Crystal	Symmetry	Case	Functional	Remark	E_f [eV]
Sn2Ge2SeTe3	R3m	neutral Se vacancy, 32-atom cell, from the pure elements	r²SCAN+SOC	doubtful: it includes the strain energy of another functional's geometry	2.6
MgZnTe2	Pnma	V_{Te}^{0} (next to 1 Mg and 3 Zn), 32-atom cell, μ_i = μ_i(pure element)	PET-OMat-S+D3(BJ) (machine-learned potential)	-	2.7
K2CdSn	Cmcm	neutral Sn interstitial, 32-atom cell, from the pure elements	vdW-DF2	doubtful: it includes the strain energy of another functional's geometry	1.4
In5Al2Sb7	P1	Sb_{In}^{0} (site 2 of 3), 42-atom cell, μ_i = μ_i(pure element)	PBEsol+D3(BJ)	doubtful: it includes the strain energy of another functional's geometry	1.3
Ba2HfFeO6	Fm-3m	V_{Ba}^{0}, 30-atom cell, μ_i = μ_i(pure element)	r²SCAN+rVV10	doubtful: it includes the strain energy of another functional's geometry	9.0
Pb3SeTe2	P-1	V_{Te}^{0} (site 2 of 3), 24-atom cell, μ_i = μ_i(pure element)	r²SCAN	doubtful	2.5
MgPbSSe	P2/m	Pb_{S}^{0}, 32-atom cell, μ_i = μ_i(pure element)	HSE06	doubtful: it includes the strain energy of another functional's geometry	3.7
W2MoCrN4	P-6m2	C_{i}^{0}, 32-atom cell, μ_i = μ_i(pure element)	AM05	doubtful: it includes the strain energy of another functional's geometry	4.0
Hf2Pt3Se5Te5	P1	V_{Te}^{0} (site 2 of 5), 30-atom cell, μ_i = μ_i(pure element)	HSE06+D3(BJ)	doubtful: it includes the strain energy of another functional's geometry	2.4
TaW2Mo	Immm	W_{Ta}^{0}, 36-atom cell, μ_i = μ_i(pure element)	PET-OMat-S (machine-learned potential)	-	0.3
AgCu2I4	P-42m	neutral I interstitial, 28-atom cell, from the pure elements	PBEsol	-	0.8
NbTi3O8	Pmm2	neutral Nb-on-Ti antisite (site 3 of 3), 24-atom cell, from the pure elements	rev-vdW-DF2	doubtful: it includes the strain energy of another functional's geometry	2.4
PtPdSi2	P21/m	V_{Si}^{0} (site 2 of 2), 32-atom cell, μ_i = μ_i(pure element)	r²SCAN	-	0.6
In2Ga3As4Sb	I-4m2	As_{i}^{0}, 30-atom cell, μ_i = μ_i(pure element)	PBEsol	doubtful	2.0
InGaN2	Amm2	In_{Ga}^{0} (site 1 of 2), 32-atom cell, μ_i = μ_i(pure element)	LDA	doubtful: it includes the strain energy of another functional's geometry	1.1
Ti2Al5	I4/mmm	V_{Ti}^{0}, 35-atom supercell, Ti-rich conditions	WC	doubtful: it includes the strain energy of another functional's geometry	2.1
MgTi2C	P63/mmc	V_{Ti}^{0}, 32-atom cell, μ_i = μ_i(pure element)	PBEsol	-	4.4
Li2SnS3	C2/c	neutral Sn-on-S antisite (site 2 of 3), 24-atom cell, from the pure elements	r²SCAN	-	2.6
CaLa3Te4	P63/mmc	neutral La interstitial, 64-atom cell, from the pure elements	MACE-MPA-0 (machine-learned potential)	-	1.8
LiFePb2O6	R3	Pb_{Fe}^{0}, 40-atom cell, μ_i = μ_i(pure element)	PBEsol	-	2.5
Hf3Ti3Ge2Si	P31m	Hf_{Ti}^{0}, 27-atom cell, μ_i = μ_i(pure element)	PET-OMat-S (machine-learned potential)	-	0.4
AgNO3	R-3c	neutral O vacancy, 30-atom cell, from the pure elements	MACE-MPA-0 (machine-learned potential)	-	1.2
WMo3S6Te2	Pm	H_{i}^{0}, 24-atom cell, μ_i = μ_i(pure element)	HSE06	doubtful: it includes the strain energy of another functional's geometry	1.5
ZrTa2C3	Immm	V_{C}^{0} (site 2 of 2), 30-atom cell, μ_i = μ_i(pure element)	PBEsol	-	0.7
Pb8S5Se3	Pmm2	V_{Pb}^{0} (site 2 of 8), 32-atom cell, μ_i = μ_i(pure element)	r²SCAN+rVV10	-	2.6
KLaTi2O6	C2/m	V_{O}^{0} (4-fold site), 30-atom cell, μ_i = μ_i(pure element)	PBEsol	-	5.9
Sc5AsSe4	Immm	As_{Se}^{0} (site 1 of 2), 30-atom cell, μ_i = μ_i(pure element)	MACE-MPA-0 (machine-learned potential)	-	0.2
SrAg3Ga2	P6/mmm	V_{Sr}^{0}, 36-atom cell, μ_i = μ_i(pure element)	HSE06	doubtful: it includes the strain energy of another functional's geometry	2.0
Mg2Au9	P-1	V_{Au}^{0} (site 2 of 5), 33-atom supercell, Mg-rich conditions	SevenNet-0 (machine-learned potential)	-	0.0
Ta2Pd9Zn	P4/mmm	neutral Pd-on-Ta antisite, 24-atom cell, from the pure elements	PBEsol	-	2.0
HfTiGe	P4/nmm	Ti_{Hf}^{0}, 24-atom cell, μ_i = μ_i(pure element)	SCAN+rVV10	doubtful: it includes the strain energy of another functional's geometry	0.4
Ba8Pd3P	R-3m	neutral P-on-Pd antisite, 24-atom cell, from the pure elements	PBEsol	-	-1.3